{"formula": "copper iodide", "case": "2D form, -3% in-plane uniaxial strain perpendicular to the shortest lattice vector", "xc": "HSEsol", "electron affinity [eV]": 2.4}
{"formula": "TaLi2PO6", "sg": "P4/m", "xc": "PBE", "volume [Å³/atom]": 10}
{"formula": "sodium lanthanum titanate", "sg": "P4/mmm", "xc": "PW91", "volume [Å³/atom]": 12}
{"formula": "VWN2", "sg": "Pmn21", "case": "+3% biaxial strain in the (001) plane", "xc": "PET-OMat-S (machine-learned potential)", "energy relative to the unstrained cell [meV/atom]": 13.06, "mean in-plane stress, positive in tension [GPa]": 6.780}
{"formula": "RuCo7", "sg": "P4/mmm", "xc": "SevenNet-l3i5 (machine-learned potential)", "elastic constant C44 [GPa]": 144.9}
{"formula": "NbTiC2", "sg": "R-3m", "xc": "PBE", "density of states within about 0.2 eV of the Fermi level [states/eV per atom]": 0.322, "mean Fermi velocity [10⁵ m/s]": 6.105}
{"formula": "magnesium hexafluorozirconate", "sg": "Fm-3m", "case": "under 20 GPa", "xc": "PBE", "lowest optical phonon at the zone centre (negative if imaginary) [cm⁻¹]": -151.2, "mean electronic relative permittivity": 2.068}
{"formula": "Sc2OSeTe", "sg": "P1", "xc": "LAK", "remark": "doubtful: it includes the strain energy of another functional's geometry", "energy relative to the R3m order [meV/atom]": -1.443}
{"formula": "tantalum disulfide", "case": "2D form", "xc": "PBE", "remark": "without LO-TO splitting", "highest zone-center phonon frequency [cm-1]": 386}
{"formula": "GaAlCdS4", "sg": "P2", "case": "+2% uniaxial strain parallel to [100]", "xc": "PBE", "lattice constant a [Å]": 5.747, "lattice constant b [Å]": 10.21, "lattice constant c [Å]": 5.621, "density [g/cm³]": 3.397, "mean distance to the nearest neighbour [Å]": 2.328, "shortest distance from Cd to its first shell of neighbours [Å]": 2.574}
{"formula": "Zn2AsBr", "sg": "P3m1", "case": "(11-20) biaxial strain, ε = +1.5%", "xc": "LDA", "energy relative to the unstrained cell [meV/atom]": 1.229, "mean in-plane stress, positive in tension [GPa]": 0.764}
{"formula": "CdBr2", "case": "sheet, +0.75% biaxial strain in its plane", "xc": "HSE06", "computed smallest direct gap [eV]": 4.191}